r2SCAN+rVV10 predicts that an N atom (in C6H18HfMgN3O; bonded to 2 C, Hf and Mg) of the adsorbed product of the step Mg-O-H* + Hf(NMe2)4 → Mg-O-Hf(NMe2)3* + HNMe2 (earlier: MgCp2 binds at O-H and loses Cp as CpH, then H2O replaces the grafted group's Cp with OH, releasing CpH) on (101) surface of α-cristobalite SiO2 with a single-silanol density of 4.9 nm⁻² (surface coverage 0.61 nm⁻²) (remark: the product may have lower forms) has a N-C bond length (min) of 1.46 Å, a d_max(N–C) of 1.47 Å, a N–Hf bond length of 2.15 Å, a N–Mg bond length of 2.19 Å and a height relative to the topmost heavy atom of the surface before adsorption of 2.7 Å.

r2SCAN+rVV10 gives an N atom (bonded to 2 C and Hf; one of 2 alike) of intact adsorbed Hf(NMe2)4 on fluorinated (-111) facet of m-HfO2 (θ_F = 18.3 nm⁻²) (surface coverage 0.76 nm⁻²) (remark: the surface is metastable, as it has a lower form; a bond of the surface opens) a N-C bond length (min) of 1.45 Å, a d_max(N–C) of 1.46 Å, a N–Hf bond length of 1.99 Å and a height relative to the topmost heavy atom of the surface before adsorption of 2.3 Å.